V₅Mo₂ [C2/m] by DFT (PBEsol) → lowest ω_opt(Γ) (< 0 if imaginary) 182.7 cm-1
GaBAs₂(112̄0) [P3m1], slab thickness = 14.6 Å by mTASK → EA 3.69 eV
TiTa₅W₆(0 0 1) [Immm], slab thickness = 13.6 Å by hybrid DFT (HSE06) → electron work function 4.98 eV
Co₂₃B₆ [Fm3̄m], substitutional silicon impurity at the cobalt site (next to 3 B), 1 out of 23 by PET-OMat-S (machine-learned potential) → energy of substitution -0.12 eV
Y2Ru3PtSi4 [P-4m2], neutral Si vacancy (next to 2 Pt, 2 Ru and 1 Si), 30-atom cell by DFT (r2SCAN) → DOS within ~0.4 eV of EF 0.471 states/eV per atom
FePd₃ [C2/m], substitutional cadmium impurity at the palladium site (site 3 of 3), 1 out of 24 by DFT (PBEsol) (remark: doubtful: it relaxed to a cell whose proportions differ from the given one's by over 8%) → energy of substitution -0.15 eV
Hf₃Zr₂MnGaSb₂ [Amm2] by hybrid DFT (HSE06) → enthalpy of formation -0.53 eV/atom
A15 Nb3Al [Pm-3n] by SCAN → DOS within ~0.4 eV of EF 1.233 states/eV per atom
chalcopyrite CuBS₂, substitutional indium impurity at the copper site, 1 out of 10 by GAM (remark: doubtful: it includes the strain energy of another functional's geometry) → energy of substitution 3.05 eV
HfSSe [C2/c], ultrathin sheet, 2-layer by HSE06+D3 → computed Eg (direct) 1.569 eV, hole eff. mass (directional harmonic avg.) 0.233 m₀
Mn₄CoNi₁₅ [P4/mmm], substitutional copper impurity at the manganese site (site 1 of 2), Cu doping level: 25% by HSEsol → DOS within ~0.4 eV of EF 0.322 states/eV per atom, degree of spin polarisation around EF -30.71 %, total spin moment ms of the cell 23.96 μ_B, maximum site-projected spin moment 3.890 μ_B
NaCuHgGeS₄ [C2] by PET-MAD-S 1.6 (machine-learned potential) → V/N 22.3 Å³ per atom